Formula; Space group; Case; Method; Remark; ΔE_sub [eV]
LaCu2Sb2Se2O4; Fmmm; Ni substituting for Cu, 1 in 6; rVV10; doubtful: it relaxed to a cell whose proportions differ from the given one's by over 8%; 0.1